AlCa2O3F (P4/nmm)
functional: r²SCAN
conduction-band density-of-states effective mass: 0.97 m_0
effective density of states for electrons at T = 300 K: 2.4e+19 cm⁻³
energy of the next conduction band above the lowest one: 0.00 eV
mh: 1.3 m_0
hole density-of-states effective mass: 3.2 m_0
valence band effective density of states Nv at 300 K: 1.4e+20 cm⁻³

Pb5(PO4)3Br (P63/m)
functional: r²SCAN
conduction-band density-of-states effective mass: 0.98 m_0
effective density of states for electrons at T = 300 K: 2.4e+19 cm⁻³
energy of the next conduction band above the lowest one: 0.00 eV
mh: 1.8 m_0
hole density-of-states effective mass: 2.6 m_0
valence band effective density of states Nv at 300 K: 1.1e+20 cm⁻³

Ag6Au2Se3S (C2)
functional: r²SCAN
conduction-band density-of-states effective mass: 0.20 m_0
effective density of states for electrons at T = 300 K: 2.2e+18 cm⁻³
energy of the next conduction band above the lowest one: 0.47 eV
mh: 0.94 m_0
hole density-of-states effective mass: 1.5 m_0
valence band effective density of states Nv at 300 K: 4.6e+19 cm⁻³

Mn3Ba4O10 (Cmce)
functional: r²SCAN+U
conduction-band density-of-states effective mass: 18 m_0
effective density of states for electrons at T = 300 K: 1.9e+21 cm⁻³
energy difference from the first conduction band to the next with the same spin: 0.00 eV
mh: 8.9 m_0
hole density-of-states effective mass: 11 m_0
valence band effective density of states Nv at 300 K: 9.1e+20 cm⁻³

PtCeBr6 (C2/m)
functional: r²SCAN+rVV10
conduction-band density-of-states effective mass: 20 m_0
effective density of states for electrons at T = 300 K: 2.3e+21 cm⁻³
energy of the next conduction band above the lowest one: 0.00 eV
mh: 2.1 m_0
hole density-of-states effective mass: 5.8 m_0
valence band effective density of states Nv at 300 K: 3.5e+20 cm⁻³

WCeCa2O6 (R-3)
functional: r²SCAN+U
conduction-band density-of-states effective mass: 2.2 m_0
effective density of states for electrons at T = 300 K: 8e+19 cm⁻³
energy difference from the first conduction band to the next with the same spin: 0.00 eV
energy separation to the opposite-spin conduction band minimum: 0.40 eV
hole density-of-states effective mass: 27 m_0
valence band effective density of states Nv at 300 K: 3.5e+21 cm⁻³

AcSbOS2 (P4/nmm)
functional: r²SCAN+rVV10
conduction-band density-of-states effective mass: 1.1 m_0
effective density of states for electrons at T = 300 K: 3.1e+19 cm⁻³
energy of the next conduction band above the lowest one: 0.00 eV
mh: 0.13 m_0
hole density-of-states effective mass: 0.84 m_0
valence band effective density of states Nv at 300 K: 1.9e+19 cm⁻³

Tl2Pb2Ge2O7 (P-3m1)
functional: r²SCAN
conduction-band density-of-states effective mass: 0.77 m_0
effective density of states for electrons at T = 300 K: 1.7e+19 cm⁻³
energy of the next conduction band above the lowest one: 1.35 eV
mh: 2.0 m_0
hole density-of-states effective mass: 5.2 m_0
valence band effective density of states Nv at 300 K: 3e+20 cm⁻³

SrCaZnSbAs (Cmc21)
functional: r²SCAN+rVV10
conduction-band density-of-states effective mass: 0.48 m_0
effective density of states for electrons at T = 300 K: 8.4e+18 cm⁻³
energy of the next conduction band above the lowest one: 0.57 eV
mh: 0.41 m_0
hole density-of-states effective mass: 0.56 m_0
valence band effective density of states Nv at 300 K: 1.1e+19 cm⁻³

NbCs2BrCl6 (P-1)
functional: r²SCAN+rVV10
conduction-band density-of-states effective mass: 5.5 m_0
effective density of states for electrons at T = 300 K: 3.3e+20 cm⁻³
energy of the next conduction band above the lowest one: 0.00 eV
mh: 3.8 m_0
hole density-of-states effective mass: 7.9 m_0
valence band effective density of states Nv at 300 K: 5.6e+20 cm⁻³

K2As (R-3m)
functional: r²SCAN+rVV10
conduction-band density-of-states effective mass: 0.25 m_0
effective density of states for electrons at T = 300 K: 3.2e+18 cm⁻³
energy of the next conduction band above the lowest one: 1.72 eV
mh: 3.1 m_0
hole density-of-states effective mass: 4.8 m_0
valence band effective density of states Nv at 300 K: 2.6e+20 cm⁻³

BiEr2Li3S6 (C2/m)
functional: r²SCAN
conduction-band density-of-states effective mass: 1.1 m_0
effective density of states for electrons at T = 300 K: 2.7e+19 cm⁻³
energy of the next conduction band above the lowest one: 0.27 eV
mh: 1.0 m_0
hole density-of-states effective mass: 3.0 m_0
valence band effective density of states Nv at 300 K: 1.3e+20 cm⁻³

C14H6F8Si (C2/c)
functional: r²SCAN+rVV10
conduction-band density-of-states effective mass: 3.3 m_0
effective density of states for electrons at T = 300 K: 1.5e+20 cm⁻³
energy of the next conduction band above the lowest one: 0.37 eV
mh: 4.4 m_0
hole density-of-states effective mass: 7.6 m_0
valence band effective density of states Nv at 300 K: 5.3e+20 cm⁻³

LaNa3S3 (R-3)
functional: r²SCAN+rVV10
conduction-band density-of-states effective mass: 4.6 m_0
effective density of states for electrons at T = 300 K: 2.5e+20 cm⁻³
energy of the next conduction band above the lowest one: 0.14 eV
mh: 1.9 m_0
hole density-of-states effective mass: 4.2 m_0
valence band effective density of states Nv at 300 K: 2.2e+20 cm⁻³

Ga3KCs2F12 (R-3m)
functional: r²SCAN
conduction-band density-of-states effective mass: 0.55 m_0
effective density of states for electrons at T = 300 K: 1e+19 cm⁻³
energy of the next conduction band above the lowest one: 3.03 eV
mh: 27 m_0
hole density-of-states effective mass: 31 m_0
valence band effective density of states Nv at 300 K: 4.4e+21 cm⁻³

HgNpSnBr6 (P312)
functional: r²SCAN+rVV10
conduction-band density-of-states effective mass: 13 m_0
effective density of states for electrons at T = 300 K: 1.1e+21 cm⁻³
energy difference from the first conduction band to the next with the same spin: 0.00 eV
energy separation to the opposite-spin conduction band minimum: 0.68 eV
mh: 1.2 m_0
hole density-of-states effective mass: 0.72 m_0

C6H9ClCuN2O4 (P-1)
functional: r²SCAN+rVV10
conduction-band density-of-states effective mass: 24 m_0
effective density of states for electrons at T = 300 K: 3e+21 cm⁻³
energy difference from the first conduction band to the next with the same spin: 0.63 eV
mh: 4.3 m_0
hole density-of-states effective mass: 6.5 m_0
valence band effective density of states Nv at 300 K: 4.1e+20 cm⁻³

Ca7H12At2 (P-6)
functional: r²SCAN
conduction-band density-of-states effective mass: 3.0 m_0
effective density of states for electrons at T = 300 K: 1.3e+20 cm⁻³
energy of the next conduction band above the lowest one: 0.12 eV
mh: 1.6 m_0
hole density-of-states effective mass: 2.5 m_0
valence band effective density of states Nv at 300 K: 9.7e+19 cm⁻³

TiPuPbO6 (P-31c)
functional: r²SCAN
conduction-band density-of-states effective mass: 23 m_0
effective density of states for electrons at T = 300 K: 2.8e+21 cm⁻³
energy difference from the first conduction band to the next with the same spin: 0.00 eV
energy separation to the opposite-spin conduction band minimum: 0.63 eV
mh: 1.7 m_0
hole density-of-states effective mass: 1.2 m_0

GaBa2LiO4 (P21/m)
functional: r²SCAN
conduction-band density-of-states effective mass: 0.96 m_0
effective density of states for electrons at T = 300 K: 2.4e+19 cm⁻³
energy of the next conduction band above the lowest one: 0.59 eV
mh: 2.5 m_0
hole density-of-states effective mass: 5.1 m_0
valence band effective density of states Nv at 300 K: 2.9e+20 cm⁻³

C5H16NO5P (P-1)
functional: r²SCAN+rVV10
conduction-band density-of-states effective mass: 0.91 m_0
effective density of states for electrons at T = 300 K: 2.2e+19 cm⁻³
energy of the next conduction band above the lowest one: 0.48 eV
mh: 22 m_0
hole density-of-states effective mass: 16 m_0
valence band effective density of states Nv at 300 K: 1.6e+21 cm⁻³

Zn4NiSe5 (P1)
functional: r²SCAN
conduction-band density-of-states effective mass: 3.3 m_0
effective density of states for electrons at T = 300 K: 1.5e+20 cm⁻³
energy difference from the first conduction band to the next with the same spin: 0.08 eV
mh: 0.41 m_0
hole density-of-states effective mass: 0.70 m_0
valence band effective density of states Nv at 300 K: 1.5e+19 cm⁻³

LiCsB2Br8 (R-3)
functional: r²SCAN+rVV10
conduction-band density-of-states effective mass: 6.0 m_0
effective density of states for electrons at T = 300 K: 3.7e+20 cm⁻³
energy of the next conduction band above the lowest one: 0.00 eV
mh: 5.1 m_0
hole density-of-states effective mass: 15 m_0
valence band effective density of states Nv at 300 K: 1.4e+21 cm⁻³

PbAcO2F (P21/m)
functional: r²SCAN
conduction-band density-of-states effective mass: 0.88 m_0
effective density of states for electrons at T = 300 K: 2.1e+19 cm⁻³
energy of the next conduction band above the lowest one: 0.19 eV
mh: 1.6 m_0
hole density-of-states effective mass: 1.8 m_0
valence band effective density of states Nv at 300 K: 6.3e+19 cm⁻³

KNH2SO3 (Pbcm)
functional: r²SCAN
conduction-band density-of-states effective mass: 0.54 m_0
effective density of states for electrons at T = 300 K: 9.8e+18 cm⁻³
energy of the next conduction band above the lowest one: 1.67 eV
mh: 5.3 m_0
hole density-of-states effective mass: 5.7 m_0
valence band effective density of states Nv at 300 K: 3.5e+20 cm⁻³

Cs2WBr2F4 (I4/mmm)
functional: r²SCAN+U+rVV10
conduction-band density-of-states effective mass: 16 m_0
effective density of states for electrons at T = 300 K: 1.6e+21 cm⁻³
energy difference from the first conduction band to the next with the same spin: 0.96 eV
mh: 5.8 m_0
hole density-of-states effective mass: 9.0 m_0
valence band effective density of states Nv at 300 K: 6.8e+20 cm⁻³

Co2BaS3 (Cmcm)
functional: r²SCAN
conduction-band density-of-states effective mass: 1.2 m_0
effective density of states for electrons at T = 300 K: 3.4e+19 cm⁻³
energy difference from the first conduction band to the next with the same spin: 0.00 eV
mh: 1.9 m_0
hole density-of-states effective mass: 3.5 m_0
valence band effective density of states Nv at 300 K: 1.7e+20 cm⁻³

Na2VO2(PO4) (P21/c)
functional: r²SCAN
conduction-band density-of-states effective mass: 22 m_0
effective density of states for electrons at T = 300 K: 2.6e+21 cm⁻³
energy of the next conduction band above the lowest one: 0.00 eV
mh: 7.9 m_0
hole density-of-states effective mass: 6.9 m_0
valence band effective density of states Nv at 300 K: 4.6e+20 cm⁻³

Na2Ba2BiSb (P-6m2)
functional: r²SCAN+rVV10
conduction-band density-of-states effective mass: 0.88 m_0
effective density of states for electrons at T = 300 K: 2.1e+19 cm⁻³
energy of the next conduction band above the lowest one: 1.33 eV
mh: 0.22 m_0
hole density-of-states effective mass: 0.26 m_0
valence band effective density of states Nv at 300 K: 3.2e+18 cm⁻³

C17H18N2O3 (P-1)
functional: r²SCAN+rVV10
conduction-band density-of-states effective mass: 6.1 m_0
effective density of states for electrons at T = 300 K: 3.8e+20 cm⁻³
energy of the next conduction band above the lowest one: 0.05 eV
mh: 10 m_0
hole density-of-states effective mass: 7.0 m_0
valence band effective density of states Nv at 300 K: 4.7e+20 cm⁻³

ZrPbK2S4 (P2/m)
functional: r²SCAN+rVV10
conduction-band density-of-states effective mass: 1.4 m_0
effective density of states for electrons at T = 300 K: 4.2e+19 cm⁻³
energy of the next conduction band above the lowest one: 1.22 eV
mh: 0.44 m_0
hole density-of-states effective mass: 0.58 m_0
valence band effective density of states Nv at 300 K: 1.1e+19 cm⁻³

Ge7Si9 (P1)
functional: r²SCAN
conduction-band density-of-states effective mass: 1.0 m_0
effective density of states for electrons at T = 300 K: 2.6e+19 cm⁻³
energy of the next conduction band above the lowest one: 0.13 eV
mh: 0.28 m_0
hole density-of-states effective mass: 0.77 m_0
valence band effective density of states Nv at 300 K: 1.7e+19 cm⁻³